First-principles data

compound, symmetry, case, method, theoretical minimum vertical band gap [eV]
AlBN2, "P-4m2, #115", "(1 0 0)-oriented surface, t_film = 4.2 Å", HSE12s, 2.512